Simulation summary

## gaseous CpH, name: cyclopentadiene
binary-encounter-Bethe (BEB) theory on G0W0 levels//ωB97X-D3(BJ) results
remark: not checked against measurements
⟨σ_ion v⟩ for Maxwellian electrons at kT_e = 2 eV: 4.2e-16 m³/s
⟨σ_ion v⟩ for Maxwellian electrons at kT_e = 3 eV: 2.9e-15 m³/s
⟨σ_ion v⟩ for Maxwellian electrons at kT_e = 5 eV: 1.8e-14 m³/s
⟨σ_ion v⟩ for Maxwellian electrons at kT_e = 10 eV: 8.8e-14 m³/s

## gaseous Cu(OMe)2, name: dimethoxocopper
binary-encounter-Bethe (BEB) theory on Hartree-Fock orbitals with an ωB97M-V threshold results
remark: not checked against measurements; its ionization threshold is unsure
⟨σ_ion v⟩ for Maxwellian electrons at kT_e = 2 eV: 1.9e-16 m³/s
⟨σ_ion v⟩ for Maxwellian electrons at kT_e = 3 eV: 1.6e-15 m³/s

## gaseous Co(CO)(NO), name: carbonyl(nitrosyl)cobalt
binary-encounter-Bethe (BEB) theory on Hartree-Fock orbitals with an ωB97M-V threshold results
remark: not checked against measurements; its ionization threshold is unsure; Hartree-Fock's electronic state differs from DFT's, so it's rougher; spin-contaminated
⟨σ_ion v⟩ for Maxwellian electrons at kT_e = 3 eV: 1.9e-15 m³/s

## gaseous Ti(NHMe)(NMe2)3, name: tris(dimethylamido)(methylamido)titanium
binary-encounter-Bethe (BEB) theory on G0W0 levels//ωB97X-D3(BJ) results
remark: not checked against measurements
⟨σ_ion v⟩ for Maxwellian electrons at kT_e = 2 eV: 1.7e-15 m³/s
⟨σ_ion v⟩ for Maxwellian electrons at kT_e = 3 eV: 1.1e-14 m³/s
⟨σ_ion v⟩ for Maxwellian electrons at kT_e = 5 eV: 5.8e-14 m³/s
⟨σ_ion v⟩ for Maxwellian electrons at kT_e = 10 eV: 2.7e-13 m³/s

## gaseous TiF(NH3), name: amminefluorotitanium
binary-encounter-Bethe (BEB) theory on G0W0 levels//ωB97X-D3(BJ) results
remark: not checked against measurements; a ground state's spin is unsure
⟨σ_ion v⟩ for Maxwellian electrons at kT_e = 2 eV: 2.2e-15 m³/s
⟨σ_ion v⟩ for Maxwellian electrons at kT_e = 3 eV: 8.1e-15 m³/s
⟨σ_ion v⟩ for Maxwellian electrons at kT_e = 5 eV: 2.8e-14 m³/s
⟨σ_ion v⟩ for Maxwellian electrons at kT_e = 10 eV: 9.2e-14 m³/s

## gaseous CrO2(NH2)2, name: diamidodioxochromium
binary-encounter-Bethe (BEB) theory on G0W0 levels//ωB97X-D3(BJ) results
remark: not checked against measurements; a structure keeps a stray imaginary mode
⟨σ_ion v⟩ for Maxwellian electrons at kT_e = 2 eV: 2.4e-16 m³/s
⟨σ_ion v⟩ for Maxwellian electrons at kT_e = 3 eV: 2.1e-15 m³/s
⟨σ_ion v⟩ for Maxwellian electrons at kT_e = 5 eV: 1.4e-14 m³/s
⟨σ_ion v⟩ for Maxwellian electrons at kT_e = 10 eV: 7.6e-14 m³/s

## gaseous TiCl2Br, name: bromodichlorotitanium
binary-encounter-Bethe (BEB) theory on Hartree-Fock orbitals with an ωB97M-V threshold results
remark: not checked against measurements; its ionization threshold is unsure
⟨σ_ion v⟩ for Maxwellian electrons at kT_e = 2 eV: 2.3e-16 m³/s
⟨σ_ion v⟩ for Maxwellian electrons at kT_e = 3 eV: 2.3e-15 m³/s
⟨σ_ion v⟩ for Maxwellian electrons at kT_e = 5 eV: 1.7e-14 m³/s